Simulation summary

The etch step F2(g) → F (on a further Ge) + F (on its neighbour Ge and a further Ge), with the surface's Ge-Ge parted (the first reaction of F2 near the Si-Ge back bond of (*Ge)2SiF2; once the site has reacted with 1 F2) on Si$_{0.5}$Ge$_{0.5}$(100)-(2×1) with one F per dimer atom (near the site: one Ge atom starts bonded to Si at 2.37, Ge at 2.43, Ge at 2.44, Ge at 2.44 Å, 1.22 nm² cell) was studied in r2SCAN+rVV10 (remark: not checked against measurements; one random arrangement of the alloy), where its E$_{ads}$ before reaction (negative = bound) equals -0.23 eV and its ΔE$_{rxn}$ (separated reactants → product) equals -4.68 eV.

The reaction C2H5* + H* → C2H6(g) (recombinative desorption) at two bonded surface atoms (Al-C2H5 and N-H) on otherwise clean AlN(11-20) (1.07 nm² cell) was studied in HSE06-D3(BJ)//r2SCAN+rVV10 (remark: not checked against measurements), where its reaction energy to the separated products equals 0.80 eV.